crystal; case; theory; result
monoclinic hafnium(IV) oxide; defect pair of a nitrogen atom occupying an oxygen lattice site and a titanium atom occupying a hafnium lattice site, charge +2, spin 1/2, on the O site with 3 Hf at a mean 2.08 Å, about C1 symmetry, nucleus: Hf with 7 O at 2.02 to 2.25 Å, 3.04 Å from the atom with the most spin; HSE06; "Voronoi spin population of the atom 0.011 electrons; net s-electron spin within the atom's projector augmented-wave sphere 0.001 electrons; Np↑ − Np↓ in the atom's PAW sphere 0.001 electrons; atomic d spin population ρd (PAW sphere) 0.008 electrons"
4H-carborundum; molybdenum atom occupying a silicon lattice site, 4H polytype, charge -1, spin 3/2, on the quasi-cubic site of Si, about Cs symmetry, nucleus: Mo with 4 C at 2.05 to 2.09 Å, part of the defect and with the most spin; PBEsol on HSE06 geometries; Voronoi spin population of the atom 1.685 electrons